Simulation summary

Formula & System & Method & Remark & Bader charge of the reacting Ru atom at the transition state [e] & Bader charge of the reacting Hf atom at the transition state [e] & Bader charge of the reacting Cl atom at the transition state [e] \\
\hline
clean Ru(0001) & reaction HfCl4 → HfCl3* + Cl* at a full inhibitor layer of acetic acid (bound by AcOH → C2H3O2* + ½ H2; 7.6 per nm²), simulation cell cross-section 1.57 nm² & r2SCAN+rVV10 & the inhibitors move aside, over an unknown barrier & 0.17 & 2.47 & -0.59 \\